the non-polar Pbcn phase of HfO₂ with 12.5% of the cations replaced by Ce (no applied stress, one SQS realization with cell contents Hf₂₈Ce₄O₆₄) was studied in r2SCAN+rVV10 (remark: not checked against measurements), where its ΔE vs. Pca2_1 equals 63.0 meV per formula unit.
Within ωB97M-V//ωB97X-D3(BJ), gaseous CoI(CO)2⁺ (cation of: dicarbonyliodocobalt) (remark: a ground state's spin is unsure) is found to have a spin degeneracy of the electronic ground state of 4.
the gas-phase reaction Ru(iPr-amd)2(CO)2 → Ru(iPr-amd)(CO)2 + iPr-amd (iPr-amd: N,N'-diisopropylacetamidinato) was studied in a collision-limit estimate on ωB97M-V//PBE0-D3(BJ) (remark: not checked against measurements), where its log10(k∞,max/s⁻¹) at 200 °C equals -12.0, its log10(k∞,max/s⁻¹) at 300 °C equals -5.8 and its log10(k∞,max/s⁻¹) at 400 °C equals -1.5.
Within r2SCAN, an In atom (bonded to 5 O at 2.05 to 2.20 Å) in amorphous InGaZnO4 of low density (4.75 g/cm³) (defect-free, quenched sample 7) (remark: such values missed their lab check, which had only other elements; a learned potential made the glass) is found to have a C_Q (e²qQ/h) of ¹¹⁵In of 363 MHz and an EFG asymmetry parameter η of 0.17.